fluorinated monoclinic HfO2(-111) surface with 18.3 F atoms per nm², one impact of a neutral 75 eV Ar atom, incident along the normal, aimed at a point 0.1 Å from the middle of the widest gap between the top atoms, on a line that passes 1.73 Å from F 1.0 Å above the top and 1.85 Å from F 0.3 Å above the top, slab at 0 K, at the moment of the greatest force on the projectile by RPBE on r²SCAN geometries (remark: not checked against measurements; one trajectory, not a mean) → potential energy V (zero for the slab at rest with the projectile far away) 55.40 eV
initially clean buckled-dimer Si(100)-p(2×2) with 13.5 F atoms added per nm², one impact of a neutral 15 eV Ar atom, incident along the normal, aimed at a point 0.1 Å from the middle of the widest gap between the top atoms, on a line that passes 1.44 Å from F 0.5 Å below the top and 0.89 Å from Si 3.5 Å below the top, slab at 0 K, at the moment of the greatest force on the projectile by r²SCAN+rVV10 on r²SCAN geometries (remark: not checked against measurements; one trajectory, not a mean) → potential energy V (zero for the slab at rest with the projectile far away) 9.79 eV
restructured a-Si3N4 with NH2 and NH, one impact of a neutral 25 eV H atom, incident along the normal, on a line that passes 1.12 Å from N 4.2 Å below the top and 0.41 Å from Si 5.2 Å below the top, slab at 0 K, at the moment of the greatest force on the projectile by RPBE on r²SCAN geometries (remark: not checked against measurements; one trajectory, not a mean; a learned potential made the glass) → potential energy V (zero for the slab at rest with the projectile far away) 18.35 eV
amorphous SiO2 with 1.4 free OH per nm², one impact of a neutral 5 eV O atom, incident along the normal, on a line that passes 0.34 Å from O 0.6 Å below the top and 1.46 Å from Si 1.2 Å below the top, slab at 0 K, at the moment of the greatest force on the projectile by RPBE on r²SCAN geometries (remark: not checked against measurements; one trajectory, not a mean; a learned potential made the glass) → potential energy V (zero for the slab at rest with the projectile far away) 2.01 eV